Simulation summary

| Crystal | Space group | Case | Functional | Result |
|---|---|---|---|---|
| Ta$_{3}$WNiSi | Cmm2 | partner: Cu(111), face: (0 0 1) | r²SCAN | adhesion work on the Cu(111) surface (r2SCAN meta-GGA) 3.57 J/m2; wetting ratio W$_{ad}$/2γ with Cu(111) (r²SCAN) 1.14 |
| Ta$_{3}$MoNi$_{2}$B$_{4}$ | Pmm2 | partner: Cu(111), face: (1 0 1) | r²SCAN | adhesion work on the Cu(111) surface (r2SCAN meta-GGA) 3.97 J/m2; wetting ratio W$_{ad}$/2γ with Cu(111) (r²SCAN) 1.27 |
| Ti9Re7Ni2 | P-31m | partner: Cu(111) | r²SCAN | adhesion work on the Cu(111) surface (r2SCAN meta-GGA) 3.06 J/m2; wetting ratio W$_{ad}$/2γ with Cu(111) (r²SCAN) 0.97 |
| CoNiSi$_{4}$ | R$\bar{3}$m | - | r²SCAN | adhesion work on the Cu(111) surface (r2SCAN meta-GGA) 2.45 J/m2; γ$_{int}$ with Cu(111) (r2SCAN) 0.62 J/m2; wetting ratio W$_{ad}$/2γ with Cu(111) (r²SCAN) 0.78 |